formula; space group; system; method; result
FeMnNi; Fmm2; -; PBE; "density of states within about 0.4 eV of the Fermi level 1.320 states/eV per atom; largest spin moment on one atom 2.027 μB"
CoNi3GeSi3; Pm; P = 1.5 GPa; LDA; density of states within about 0.2 eV of the Fermi level 0.278 states/eV per atom